Calculated properties

| formula | space group | functional | result |
|---|---|---|---|
| hexagonal Ta₄NbN₅ | P6̄m2, #187 | DFT-PBEsol | lattice parameter a 2.926 Å; c-axis length 14.34 Å; D_calc 13.85 g/cm³; average nearest-neighbour interatomic distance 2.213 Å |
| rhombohedral Ge₂BiSb₃Te₈ | R3m, #160 | rev-vdW-DF2 | lattice parameter a 4.300 Å; c-axis length 82.67 Å; D_calc 6.548 g/cm³; average nearest-neighbour interatomic distance 3.007 Å; shortest bond length from Te to its first coordination sphere 2.857 Å; longest Te bond length in the first coordination shell 3.265 Å |